formula, space group, functional, formation energy [eV/atom]
Nb3Cu2, I4/mmm, DFT (r2SCAN), 0.04
RbKCO3, C2/c, DFT (r2SCAN), -1.91